First-principles data

formula, space group, system, method, result
(110) ordered CoGa₀.₂Al₀.₈ surface, "P4/mmm, No. 123", d_slab = 4.0 Å, r²SCAN, surface energy 2.13 J/m²
(112̄0) ordered Hg₀.₅Zn₀.₅O surface, "R3̄m, No. 166", d_slab = 9.6 Å, SevenNet-0+D3(BJ) (machine-learned potential), surface energy 0.62 J/m²
SnGe6STe6, Cm, -, HSE, theoretical widest gap near the Fermi level 0.714 eV; theoretical gap between filled and empty levels 0.714 eV
(100) MgZr₂Sn surface, "I4/mmm, No. 139", d_slab = 8.6 Å, r²SCAN, mean distance to the nearest neighbour 3.046 Å; distance between the film's outermost nuclei 6.705 Å; shortest distance between two atoms 3.034 Å